Simulation summary

| compound | system | method | remark | result |
|---|---|---|---|---|
| amorphous In-Ga mixed oxide with a molar In-to-Ga ratio of 1:5 | Ga atom (bonded to 5 O; 4.00 Å from the defect) at interstitial H (charge -1; as H on metal; nearest metals Ga at 1.6 Å, Ga at 2.1 Å, In at 2.9 Å, Ga at 3.0 Å and Ga at 3.0 Å) | r²SCAN | not checked against measurements; a learned potential made the glass; usually not the lowest form at this charge; without the cell's charged background, about 0.2 eV higher per unit of positive charge; with the core hole its sign may differ | initial-state gallium 1s core-electron binding energy minus its mean value in the film without defects -0.02 eV; defect-induced initial-state shift in the Ga 1s binding energy of the same atom -0.10 eV |
| a-InGaZnO4 (cooling rate 3 K/ps) | Ga atom (bonded to 5 O; to 4 O without the defect; 3.25 Å from the defect) at an O vacancy with one H 3.6 Å away (charge -1; as H on metal; the missing O was bonded to 2 In and 1 Zn; the metals nearest to the vacant site are Zn at 1.4 Å, Ga at 1.5 Å, In at 2.4 Å, Zn at 2.9 Å and Zn at 3.5 Å) | r²SCAN | not checked against measurements; a learned potential made the glass; metals trap two of the electrons, and in HSE06 such forms are almost never as stable as charge +1; without the cell's charged background, about 0.2 eV higher per unit of positive charge; with the core hole its sign may differ | initial-state gallium 1s core-electron binding energy minus its mean value in the film without defects 0.21 eV; defect-induced initial-state shift in the Ga 1s binding energy of the same atom 0.21 eV |
| amorphous In-Ga mixed oxide with a molar In-to-Ga ratio of 1:1 | Ga atom (bonded to 4 O; 3.47 Å from the defect) at an O vacancy (charge 0; the missing O was bonded to 1 In and 2 Ga; nearest metals In at 1.3 Å, Ga at 1.6 Å, In at 3.5 Å, Ga at 3.5 Å and Ga at 3.5 Å) | r²SCAN | not checked against measurements; a learned potential made the glass; includes a lasting rearrangement of the glass; with the core hole its sign may differ | initial-state gallium 1s core-electron binding energy minus its mean value in the film without defects 0.14 eV; defect-induced initial-state shift in the Ga 1s binding energy of the same atom 0.06 eV |
| amorphous In-Ga mixed oxide with a molar In-to-Ga ratio of 2:1 | Ga atom (with a share of the trapped electrons; neighbours O at 1.85, 1.87 and 1.89 Å; nearest metal In at 2.79 Å; 1.69 Å from the defect) at an O vacancy (charge 0; the missing O was bonded to 2 In and 1 Ga; nearest metals In at 1.6 Å, Ga at 1.7 Å, In at 2.6 Å, In at 3.3 Å and In at 3.6 Å) | r²SCAN | not checked against measurements; a learned potential made the glass; with the core hole its sign may differ | initial-state gallium 1s core-electron binding energy minus its mean value in the film without defects -0.04 eV; defect-induced initial-state shift in the Ga 1s binding energy of the same atom 0.31 eV |
| amorphous Ga-Zn mixed oxide with a molar Ga-to-Zn ratio of 2:1 | Ga atom (bonded to 4 O; 3.52 Å from the defect) at interstitial H (charge -1; as a hydroxyl; nearest metals Ga at 2.3 Å, Zn at 2.4 Å, Ga at 2.5 Å, Ga at 2.5 Å and Zn at 2.7 Å) | r²SCAN | not checked against measurements; a learned potential made the glass; metals trap two of the electrons; includes a lasting rearrangement of the glass; without the cell's charged background, about 0.2 eV higher per unit of positive charge; with the core hole its sign may differ | initial-state gallium 1s core-electron binding energy minus its mean value in the film without defects 0.19 eV; defect-induced initial-state shift in the Ga 1s binding energy of the same atom 0.12 eV |
| amorphous Ga-Zn mixed oxide with a molar Ga-to-Zn ratio of 5:1 | Ga atom (neighbours O at 1.82, 1.84, 1.86 and 1.87 Å; nearest metal Zn at 2.76 Å; 3.96 Å from the defect) at an O vacancy (charge +2; the missing O was bonded to 2 Ga and 1 Zn; nearest metals Zn at 2.2 Å, Ga at 2.4 Å, Ga at 2.9 Å, Zn at 3.3 Å and Ga at 3.3 Å) | r²SCAN | not checked against measurements; a learned potential made the glass; includes a lasting rearrangement of the glass; without the cell's charged background, about 0.2 eV higher per unit of positive charge; with the core hole its sign may differ | initial-state gallium 1s core-electron binding energy minus its mean value in the film without defects 0.28 eV; defect-induced initial-state shift in the Ga 1s binding energy of the same atom 0.62 eV |
| amorphous InGaZnO_x (In/Ga/Zn molar ratio 1/4/1) | Ga atom (bonded to 4 O; 3.98 Å from the defect) at an O vacancy (charge 0; the missing O was bonded to 1 In and 2 Ga; nearest metals Ga at 1.8 Å, In at 1.8 Å, Ga at 2.6 Å, Ga at 3.3 Å and Ga at 3.3 Å) | r²SCAN | not checked against measurements; a learned potential made the glass; with the core hole its sign may differ | initial-state gallium 1s core-electron binding energy minus its mean value in the film without defects -0.06 eV; defect-induced initial-state shift in the Ga 1s binding energy of the same atom -0.01 eV |
| amorphous Ga-Zn mixed oxide with a molar Ga-to-Zn ratio of 1:2 | Ga atom (neighbours O at 1.83, 1.83, 1.84 and 1.92 Å; nearest metal Zn at 3.05 Å), melt-quench model no. 3, without defects | r²SCAN | not checked against measurements; a learned potential made the glass | initial-state gallium 1s core-electron binding energy minus its mean value in the film without defects -0.32 eV |